Simulation summary

the Boltzmann equation for a metal (r²SCAN, scaled by Ziman's formula, with PBEsol's spin-orbit correction) run on SnRh2La2 (C2/c) finished: phonon-limited resistivity at 77 K by Ziman's formula in r2SCAN, with any correction for spin-orbit coupling = 36.27 μΩ cm
the Boltzmann equation for a metal (r²SCAN, scaled by Ziman's formula, with PBEsol's spin-orbit correction) run on Tc2WSi (Fm-3m) finished: phonon-limited resistivity at 77 K by Ziman's formula in r2SCAN, with any correction for spin-orbit coupling = 3.39 μΩ cm
the Boltzmann equation for a metal (r²SCAN, scaled by Ziman's formula, with PBEsol's spin-orbit correction) run on SnZn3Rh4 (P4/mmm) finished: phonon-limited resistivity at 77 K by Ziman's formula in r2SCAN, with any correction for spin-orbit coupling = 0.67 μΩ cm
the Boltzmann equation for a metal (r²SCAN, scaled by Ziman's formula, with PBEsol's spin-orbit correction) run on ZrHf (P-6m2) finished: phonon-limited resistivity at 77 K by Ziman's formula in r2SCAN, with any correction for spin-orbit coupling = 7.54 μΩ cm
the Boltzmann equation for a metal (r²SCAN, scaled by Ziman's formula, with PBEsol's spin-orbit correction) run on 1T-platinum ditelluride finished: phonon-limited resistivity at 77 K by Ziman's formula in r2SCAN, with any correction for spin-orbit coupling = 7.27 μΩ cm
the Boltzmann equation for a metal (r²SCAN, scaled by Ziman's formula, with PBEsol's spin-orbit correction) run on In3PtSr2 (Cm), spin-orbit: if heavy finished: phonon-limited resistivity at 77 K by Ziman's formula in r2SCAN, with any correction for spin-orbit coupling = 7.46 μΩ cm
the Boltzmann equation for a metal (r²SCAN, scaled by Ziman's formula, with PBEsol's spin-orbit correction) run on Pd3Te2 (Cmcm) finished: phonon-limited resistivity at 77 K by Ziman's formula in r2SCAN, with any correction for spin-orbit coupling = 9.69 μΩ cm
the Boltzmann equation for a metal (r²SCAN, scaled by Ziman's formula, with PBEsol's spin-orbit correction) run on Hf2YN3 (I4/mmm) finished: phonon-limited resistivity at 77 K by Ziman's formula in r2SCAN, with any correction for spin-orbit coupling = 2.35 μΩ cm
the Boltzmann equation for a metal (r²SCAN, scaled by Ziman's formula, with PBEsol's spin-orbit correction) run on Sn2LiTe3 (Immm) finished: phonon-limited resistivity at 77 K by Ziman's formula in r2SCAN, with any correction for spin-orbit coupling = 17.88 μΩ cm
the Boltzmann equation for a metal (r²SCAN, scaled by Ziman's formula, with PBEsol's spin-orbit correction) run on Pt3LaSi (P4mm) finished: phonon-limited resistivity at 77 K by Ziman's formula in r2SCAN, with any correction for spin-orbit coupling = 7.05 μΩ cm
the Boltzmann equation for a metal (r²SCAN, scaled by Ziman's formula, with PBEsol's spin-orbit correction) run on Sn2MgSb2 (Cmc2_1) finished: phonon-limited resistivity at 77 K by Ziman's formula in r2SCAN, with any correction for spin-orbit coupling = 46.10 μΩ cm
the Boltzmann equation for a metal (r²SCAN, scaled by Ziman's formula, with PBEsol's spin-orbit correction) run on SnLaO (P4/nmm) finished: phonon-limited resistivity at 77 K by Ziman's formula in r2SCAN, with any correction for spin-orbit coupling = 10.57 μΩ cm
the Boltzmann equation for a metal (r²SCAN, scaled by Ziman's formula, with PBEsol's spin-orbit correction) run on TlTi2C MAX phase finished: phonon-limited resistivity at 77 K by Ziman's formula in r2SCAN, with any correction for spin-orbit coupling = 1.35 μΩ cm
the Boltzmann equation for a metal (r²SCAN, scaled by Ziman's formula, with PBEsol's spin-orbit correction) run on Nb2TaC2 (R-3m) finished: phonon-limited resistivity at 77 K by Ziman's formula in r2SCAN, with any correction for spin-orbit coupling = 1.66 μΩ cm
the Boltzmann equation for a metal (r²SCAN, scaled by Ziman's formula, with PBEsol's spin-orbit correction) run on WV (Cmmm) finished: phonon-limited resistivity at 77 K by Ziman's formula in r2SCAN, with any correction for spin-orbit coupling = 0.98 μΩ cm
the Boltzmann equation for a metal (r²SCAN, scaled by Ziman's formula, with PBEsol's spin-orbit correction) run on LuBeGe (P-6m2) finished: phonon-limited resistivity at 77 K by Ziman's formula in r2SCAN, with any correction for spin-orbit coupling = 1.88 μΩ cm